Computed values

Formula; Case; Functional; Result
gaseous SiH3(CH2tBu); name: (neopentyl)silane; ωB97X-D3(BJ); "distance from the silicon centre to a ligand hydrogen atom 1.489 angstrom; distance from the silicon centre to a ligand carbon atom 1.878 angstrom; minimum bond angle θ(C–Si–H) 108 deg; largest ∠C–Si–H 113 deg; H–Si–H interatomic angle 108 deg"
transition structure for MoH(SiH3O)Cl3 formation by gas-phase addition of SiH4 to MoOCl3; S = 1/2 pathway; ωB97X-D3(BJ); "breaking Si–H bond length 1.79 angstrom; Si-H Mayer bond order (breaking bond) 0.37; bond-forming Mo···H distance 1.78 angstrom; BO_Mayer(Mo–H) of the forming bond 0.54; bond-forming Si···O distance 1.97 angstrom; BO_Mayer(Si–O) of the forming bond 0.55"
intermediate in the aqueous cleavage of the Si-H bond of Si(GeH3)2F-H (a cluster model of SiGe) by water; "3 further explicit waters, in pure water, associative path; at this point: adduct"; B3LYP-D4/C-PCM; "Si-H bond distance (bond to the leaving group) 1.490 angstrom; Si–O distance to the incoming group 1.888 angstrom; angle θ between the newly formed bond and the bond to the leaving group (LG) 89 deg"
intermediate in the aqueous cleavage of the Si-H bond of Si(OH)-H on an edge of a ten-atom cage cut from silicon and capped with H, as on a (100) face (a cluster model of silicon) by OH⁻; "3 further explicit waters, etchant at 1 mol/L, associative path; at this point: adduct"; B3LYP-D4/C-PCM; Si-H bond distance (bond to the leaving group) 1.503 angstrom
gaseous SiHBr⁺; doublet, cation of: bromosilylene; ωB97X-D3(BJ); "Si–H distance 1.497 angstrom; Si–Br distance 2.100 angstrom; Br–Si–H interatomic angle 117 deg"
first transition state in the aqueous oxidation of the Si-H bond of Si(OH)-H on an edge of a ten-atom cage cut from silicon and capped with H, as on a (100) face (a cluster model of silicon) by peracetic acid; "3 further explicit waters, etchant at 1 mol/L, multistep oxidation; at this point: Si-O forms and 3 H transfers"; B3LYP-D4/C-PCM; "Si-H bond distance (bond to the leaving group) 1.543 angstrom; magnitude of the imaginary frequency ν‡ 432 1/cm; d(Si–O) of the forming bond 1.953 angstrom; entering group–reaction centre–leaving group angle 173 deg"
transition state of the gas-phase addition Ta((CH3)3CN)(N(CH3)2)3 + SiH4 → TaH(SiH3NC(CH3)3)(N(CH3)2)3; on the S = 0 spin surface; ωB97X-D3(BJ); "breaking Si–H bond length 1.60 angstrom; Si-H Mayer bond order (breaking bond) 0.59; bond-forming Ta···H distance 2.00 angstrom; BO_Mayer(Ta–H) of the forming bond 0.34; bond-forming Si···N distance 1.94 angstrom; BO_Mayer(Si–N) of the forming bond 0.61"
gaseous SiH4; -; PBE0-D3(BJ); "d(Si-H), centre to ligand 1.484 angstrom; IAO atomic charge at the Si center 0.46 e; atoms-in-molecules (AIM) charge of the central Si atom 2.68 e"
precursor complex in the gas-phase ligand metathesis of SiHCl3 with AlCl3 giving SiCl4 and AlHCl2; multiplicity = 1; ωB97X-D3(BJ); "length of the Si–H bond that is cleaved in the reaction 1.46 angstrom; silicon-hydrogen bond order from Mayer analysis for the bond that the reaction breaks 0.94; length of the Al–Cl bond that is cleaved in the reaction 2.10 angstrom; aluminum-chlorine bond order from Mayer analysis for the bond that the reaction breaks 1.16; Si–Cl distance (bond formed in the reaction) 3.53 angstrom; Mayer bond order of the Si–Cl bond formed in the reaction 0.04"
second transition state in the aqueous cleavage of the Si-H bond of Si(OH)2F-H by HF2⁻; "3 further explicit waters, etchant at 1 mol/L, associative path; at this point: Si-H breaks and H transfer"; B3LYP-D4/C-PCM; "Si-H bond distance (bond to the leaving group) 1.751 angstrom; magnitude of the imaginary frequency ν‡ 517 1/cm"
gas-phase abstraction reaction of H atoms with SiH2Cl2 to give SiHCl2 and H2; -; ωB97X-D3(BJ); "length of the reacting Si–H bond in the first reactant 1.47 angstrom; Si–H Mayer bond order in the first reactant (reacting bond) 0.94; first reactant's Hirshfeld charge on silicon 0.35 e"
first transition state in the aqueous cleavage of the Si-H bond of Si(GeH3)(OH)2-H (a cluster model of SiGe) by HF; "3 further explicit waters, etchant at 1 mol/L, associative path; at this point: Si-F forms and 2 H transfers"; B3LYP-D4/C-PCM; "Si-H bond distance (bond to the leaving group) 1.482 angstrom; magnitude of the imaginary frequency ν‡ 501 1/cm; d(Si–F) of the forming bond 1.903 angstrom; entering group–reaction centre–leaving group angle 84 deg"
gaseous SiH2Me⁺; singlet, cation of: dihydrido(methyl)silicon; ωB97X-D3(BJ); "distance from the silicon centre to a ligand hydrogen atom 1.469 angstrom; Si–C distance 1.810 angstrom; minimum bond angle θ(C–Si–H) 121 deg; largest ∠C–Si–H 122 deg; H–Si–H interatomic angle 117 deg"
activated complex in the gas-phase protolytic reaction between SiH3N(CH3)2 and HCl that yields SiH2ClN(CH3)2 and H2; on the S = 0 spin surface; ωB97X-D3(BJ); "breaking Si–H bond length 1.75 angstrom; Si-H Mayer bond order (breaking bond) 0.37; breaking H–Cl bond length 1.76 angstrom; H-Cl Mayer bond order (breaking bond) 0.26; bond-forming Si···Cl distance 2.56 angstrom; BO_Mayer(Si–Cl) of the forming bond 0.52"
transition state in the aqueous cleavage of the Si-H bond of SiH(SiH3)2-H (a cluster model of silicon) by acid hydrolysis with H3O⁺; "3 further explicit waters, etchant at 1 mol/L, direct path with no adduct; at this point: Si-O forms, Si-H breaks and 2 H transfers"; B3LYP-D4/C-PCM; "Si-H bond distance (bond to the leaving group) 1.738 angstrom; magnitude of the imaginary frequency ν‡ 718 1/cm; d(Si–O) of the forming bond 2.020 angstrom; entering group–reaction centre–leaving group angle 174 deg"
the second transition state in the aqueous oxidation of the Si-H bond of Si(OSiH3)3-H (a cluster model of silicon's native oxide) by peracetic acid; "3 further explicit waters, etchant at 1 mol/L, multistep oxidation; at this point: H-O forms, Si-H breaks, O-O breaks and H transfer"; B3LYP-D4/C-PCM; "Si-H bond distance (bond to the leaving group) 1.565 angstrom; magnitude of the imaginary frequency ν‡ 516 1/cm"
second transition state in the aqueous cleavage of the Si-H bond of Si(OSiH3)3-H (a cluster model of silicon's native oxide) by NH3; "3 further explicit waters, etchant at 1 mol/L, associative path; at this point: Si-H breaks and 3 H transfers"; B3LYP-D4/C-PCM; "Si-H bond distance (bond to the leaving group) 1.646 angstrom; magnitude of the imaginary frequency ν‡ 873 1/cm"
first transition state in the aqueous cleavage of the Si-H bond of SiH(GeH3)F-H (a cluster model of SiGe) by HF2⁻; "3 further explicit waters, etchant at 1 mol/L, associative path; at this point: Si-F forms and H transfer"; B3LYP-D4/C-PCM; "Si-H bond distance (bond to the leaving group) 1.477 angstrom; magnitude of the imaginary frequency ν‡ 78 1/cm; d(Si–F) of the forming bond 2.255 angstrom; entering group–reaction centre–leaving group angle 78 deg"
gaseous SiH2(nPr)⁺; singlet, cation of: dihydrido(propyl)silicon; ωB97X-D3(BJ); "distance from the silicon centre to a ligand hydrogen atom 1.473 angstrom; distance from the silicon centre to a ligand carbon atom 1.832 angstrom; minimum bond angle θ(C–Si–H) 119 deg; largest ∠C–Si–H 124 deg; H–Si–H interatomic angle 116 deg"
gaseous SiH2(NH2)2⁺; doublet, cation of: diaminosilane; ωB97X-D3(BJ); "distance from the silicon centre to a ligand hydrogen atom 1.464 angstrom; distance from the silicon centre to a ligand nitrogen atom 1.754 angstrom; H–Si–H interatomic angle 120 deg; minimum bond angle θ(H–Si–N) 110 deg; largest ∠H–Si–N 111 deg; N–Si–N interatomic angle 91 deg"
intermediate in the aqueous oxidation of the Si-H bond of Si-H at a corner of a ten-atom cage cut from silicon and capped with H, as on a (111) face (a cluster model of silicon) by H2O2; "3 further explicit waters, etchant at 1 mol/L, multistep oxidation; at this point: adduct"; B3LYP-D4/C-PCM; "Si-H bond distance (bond to the leaving group) 1.499 angstrom; Si–O distance to the incoming group 2.012 angstrom; angle θ between the newly formed bond and the bond to the leaving group (LG) 85 deg"
the first transition state in the aqueous cleavage of the Si-H bond of SiH3-H by HF2⁻; "3 further explicit waters, etchant at 1 mol/L, associative path; at this point: Si-F forms and 2 H transfers"; B3LYP-D4/C-PCM; "Si-H bond distance (bond to the leaving group) 1.484 angstrom; magnitude of the imaginary frequency ν‡ 101 1/cm; d(Si–F) of the forming bond 2.299 angstrom; entering group–reaction centre–leaving group angle 79 deg"
precursor complex in the gas-phase ligand metathesis of AlH(CH3)2 with SiH2Cl2 giving Al(CH3)2Cl and SiH3Cl; multiplicity = 1; ωB97X-D3(BJ); "Si–H distance (bond formed in the reaction) 2.33 angstrom; Mayer bond order of the Si–H bond formed in the reaction 0.16"
gaseous SiHBr3⁺; doublet, cation of: tribromosilane; ωB97X-D3(BJ); "Si–H distance 1.461 angstrom; shortest central atom–ligand distance d(Si–Br) 2.123 angstrom; maximum centre-to-ligand Si–Br distance 2.244 angstrom; minimum bond angle θ(Br–Si–Br) 80 deg; maximum bond angle θ(Br-Si-Br) 115 deg; minimum bond angle θ(Br–Si–H) 112 deg"